Calculated properties

We ran DFT (r2SCAN) on Li2HfO3 (lithium hafnate) (space group C2/m) (remark: the crystal is unstable) and found that its oxidation potential vs. Li metal is 3.22 V and its cathodic limit vs. Li is 0.52 V.